DFT results

DD-RSH-CAM gives As on F's site in alpha-AlF3 [R-3c] a distance from the As atom to its nearest neighbour, F (charge +4) of 1.66 Å, a displacement of the As atom from the lattice site (charge +4) of 0.95 Å, a distance from the As atom to its nearest neighbour, F (charge +2) of 2.22 Å, a displacement of the As atom from the lattice site (charge +2) of 1.42 Å, a distance from the As atom to its nearest neighbour, F (charge +1) of 2.32 Å and a displacement of the As atom from the lattice site (charge +1) of 1.38 Å.